First-principles data

Sr2CaAl2Sb4 (C2/m) by r2SCAN+rVV10 -> 44 component of the elastic stiffness tensor in Voigt notation 17.8 GPa, 55 component of the elastic stiffness tensor in Voigt notation 18.2 GPa, 66 component of the elastic stiffness tensor in Voigt notation 20.0 GPa, 15 component of the elastic stiffness tensor in Voigt notation 1.0 GPa, 25 component of the elastic stiffness tensor in Voigt notation -4.0 GPa, 35 component of the elastic stiffness tensor in Voigt notation 1.5 GPa
KCu3O2(AsO4)2 (C2/m) by DFT-r2SCAN -> 11 component of the elastic stiffness tensor in Voigt notation 141 GPa, 12 component of the elastic stiffness tensor in Voigt notation 37.9 GPa, 13 component of the elastic stiffness tensor in Voigt notation 23.5 GPa, 22 component of the elastic stiffness tensor in Voigt notation 111 GPa, 23 component of the elastic stiffness tensor in Voigt notation 27.5 GPa, 33 component of the elastic stiffness tensor in Voigt notation 62.8 GPa
PdPt2Al2 (P4/mbm) by DFT-r2SCAN (remark: elastically unstable) -> 11 component of the elastic stiffness tensor in Voigt notation 119 GPa, 12 component of the elastic stiffness tensor in Voigt notation 341 GPa, 13 component of the elastic stiffness tensor in Voigt notation 101 GPa, 33 component of the elastic stiffness tensor in Voigt notation 405 GPa, 44 component of the elastic stiffness tensor in Voigt notation 50.3 GPa, 66 component of the elastic stiffness tensor in Voigt notation 61.3 GPa
YAsO3 (P21/m) by DFT-r2SCAN (remark: elastically unstable) -> 11 component of the elastic stiffness tensor in Voigt notation 203 GPa, 12 component of the elastic stiffness tensor in Voigt notation 46.0 GPa, 13 component of the elastic stiffness tensor in Voigt notation 89.3 GPa, 22 component of the elastic stiffness tensor in Voigt notation 198 GPa, 23 component of the elastic stiffness tensor in Voigt notation 64.8 GPa, 33 component of the elastic stiffness tensor in Voigt notation 225 GPa
C6H5N3 (P21/m) by r2SCAN+rVV10 -> 11 component of the elastic stiffness tensor in Voigt notation 14.3 GPa, 12 component of the elastic stiffness tensor in Voigt notation 7.9 GPa, 13 component of the elastic stiffness tensor in Voigt notation 12.4 GPa, 22 component of the elastic stiffness tensor in Voigt notation 37.6 GPa, 23 component of the elastic stiffness tensor in Voigt notation 12.1 GPa, 33 component of the elastic stiffness tensor in Voigt notation 33.3 GPa
AgMo(SO4)2 (C2/m) by r2SCAN+U -> 46 component of the elastic stiffness tensor in Voigt notation -5.7 GPa
C4H6S4 (P21/c) by r2SCAN+rVV10 -> 44 component of the elastic stiffness tensor in Voigt notation 6.9 GPa, 55 component of the elastic stiffness tensor in Voigt notation 4.7 GPa, 66 component of the elastic stiffness tensor in Voigt notation 6.3 GPa, 15 component of the elastic stiffness tensor in Voigt notation 0.4 GPa, 25 component of the elastic stiffness tensor in Voigt notation -2.3 GPa, 35 component of the elastic stiffness tensor in Voigt notation 4.5 GPa
Sn5S6 (C2/m) by r2SCAN+rVV10 -> 44 component of the elastic stiffness tensor in Voigt notation 34.1 GPa, 55 component of the elastic stiffness tensor in Voigt notation 32.8 GPa, 66 component of the elastic stiffness tensor in Voigt notation 22.6 GPa, 15 component of the elastic stiffness tensor in Voigt notation -16.7 GPa, 25 component of the elastic stiffness tensor in Voigt notation 12.1 GPa, 35 component of the elastic stiffness tensor in Voigt notation -7.9 GPa